Li2SrTa2S7 [I4/mmm], at 4 GPa by DFT (PBE) => change in volume -8.502 %